When Ba2Mn2Sb2O [P63/mmc] is calculated with r²SCAN+rVV10, the shear modulus of elasticity is 30 GPa and the modulus of elasticity in tension is 76 GPa.

When HgNb6Te8 [P-3] is calculated with r²SCAN+rVV10, the shear modulus of elasticity is 46 GPa and the modulus of elasticity in tension is 114 GPa.

We ran r²SCAN+rVV10 on Ti3GeO8 [Cmmm] and found that its theoretical density is 4.73 g/cc, its energy relative to competing phases is 29 meV atom⁻¹ and its cohesive energy (E_coh) is 6.45 eV/atom.

We ran PBEsol on InVNbC [P6_3mc, no. 186] (wavelength: 633, thickness: 10) and found that its minimum plasma energy over polarizations is 3.15 eV, its Ep,mid/Ep,max of the three principal plasma energies is 1, its optical reflectivity at a wavelength of 633 nm is 49 %, its plasmonic FOM (−Re ε/Im ε) at 633 nm is 0.00, its CIELAB L* is 77 and its a* is -1.

When Ti2Ni-type PdMg2 (110) is calculated with r2SCAN, the γ_surf is 1.09 J/m2.

When ZrSi2-type HfGe2 is calculated with r2SCAN, the Ep,mid/Ep,max of the three principal plasma energies is 0.98, the solar absorptance αs (flat surface) is 42 %, the visible light transmittance of a film 200 nm thick is 0.00 %, the plasmonic FOM (−Re ε/Im ε) at 555 nm is 0.00, the optical reflectivity at a wavelength of 555 nm is 57 % and the reflectivity difference ΔR between polarisations at λ = 555 nm is 5 points.

When CrFeTeO6 [P4_2nm, no. 102] (temperature: 300, mass of: Te, mass: 54.0) is calculated with Boltzmann equation in r²SCAN+U, with Te's mass set to 54, the average frequency-normalised phonon broadening at 300 K from Boltzmann transport in r2SCAN+U with a modified mass for one element is 0.81 %, the coherence fraction κC/κL at 300 K (r2SCAN+U, BTE, one element's mass changed) is 1.68 %, the relative contribution of four-phonon processes to the scattering of heat-carrying modes at 300 K, from the r²SCAN+U Boltzmann transport equation with the atomic mass of one element modified is 3.2 % and the phonon MFP at 50% κL accumulation at 300 K from the r2SCAN+U BTE with the atomic mass of one element modified is 83.2 nm.

When Zr2Sc2N3 [C2/m, no. 12] is calculated with r2SCAN, the theoretical density is 5.51 g/cc, the energy relative to competing phases is 77 meV atom⁻¹, the cohesive energy (E_coh) is 6.60 eV/atom and the total DOS at the Fermi energy is 0.33 per eV per atom.

When Ag2CuRuO4 [P2/m] is calculated with r²SCAN+U, the theoretical density is 7.27 g/cc and the energy relative to competing phases is 9 meV atom⁻¹.

When Co6Ta2C [Fm-3m, no. 225] is calculated with Meep, on r²SCAN, the wire-grid extinction ratio (ER) at λ = 365 nm is 35.0 dB and the wire-grid polarizer transmittance at 365 nm is 67 %.

When Sc2La2O5 [Imma, no. 74] is calculated with r2SCAN, the atomic volume is 14.6 Å³/atom.

We ran r2SCAN on Pb3La5Se [P6_3/mcm, no. 193] and found that its maximum local moment m_max is 0.19 Bohr magnetons, its magnetic polarization J is 0.04 T, its unsigned degree of spin polarisation at EF is 80 % and its lowest energy among non-FM spin configurations, referenced to FM is 13 meV per magnetic atom.

We ran r²SCAN+rVV10 on CuHg2AlTe4 [I-4] (temperature: 300) and found that its lattice thermal conductivity along [001] at 300 K obtained by solving the BTE with r2SCAN force constants is 1.20 W/m·K.

When VSbO5 [C2/c, no. 15] is calculated with r²SCAN+U, the magnetic moment per atom is 0.00 μ_B/atom.

We ran r2SCAN on the (111) surface of Cs2AgInCl6 double perovskite [Fm-3m] (remark: may be polar) and found that its γ_surf is 0.39 J/m2.

We ran r2SCAN on Ga4Sb2O9 [Pbam, no. 55] and found that its formation energy per atom is -1.86 eV/atom.

We ran HSE06, with r²SCAN's spin-orbit correction on defect chalcopyrite In2CdTe4 and found that its calculated photodiode band gap is 1.40 eV.

We ran Boltzmann equation in PBEsol on SnZnMg30O32 [P4/mmm, no. 123] (temperature: 300) and found that its PBEsol-BTE ⟨κ_lat⟩ at 300 K is 10.83 W/m·K, its smallest eigenvalue of κ_lat (PBEsol, phonon BTE, T = 300 K) is 10.51 W/m·K, its PBEsol-BTE phonon thermal conductivity anisotropy factor (maximum/minimum) at T = 300 K is 1.09 and its mean frequency-normalised phonon broadening at 300 K from Boltzmann transport with the PBEsol functional is 1.39 %.

When the (001) surface of SmCrO3 [Pnma] is calculated with r²SCAN+U, the γ_surf is 1.78 J/m2.

We ran r2SCAN on LuLaO3 [Pnma, no. 62] and found that its formation energy per atom is -3.78 eV/atom.

We ran HSE06 on YInN2 [Pnma] and found that its magnetic moment per atom is 0.00 μ_B/atom.

We ran r2SCAN on Sc5P2S4 [C2/m, no. 12] (spin-orbit: if heavy) and found that its line resistivity at 8 nm linewidth and 300 K (square cross-section, r2SCAN with any spin-orbit coupling correction) is 44.7 uOhm cm.

We ran HSE06 on Cs2Mg2W3O12 [P213] and found that its calculated bandgap energy is 6.39 eV.

We ran HSE06 on SrNdCrO4 [I4mm] (remark: 4f levels left out) and found that its calculated bandgap energy is 3.80 eV.